Simulation summary

bare TiN(100) surface, reaction Zr(NMe2)4 → Zr(NMe2)3* + NMe2* (dissociative adsorption), 1.16 nm² simulation cell by r2SCAN+rVV10 (remark: crowded by its periodic images; its electronic state is in doubt) => Zr-N distance at the transition state (a bond that the reaction breaks) 3.41 Å, lower bound on the transition state's imaginary frequency 160 cm-1